XeF2 in I4/mmm was studied in r2SCAN+rVV10, where its mean atomic volume equals 20.2 Å³/atom.
Ni₇O₈ in Fm3̄m was studied in r2SCANh, where its mean atomic volume equals 9.4 Å³/atom.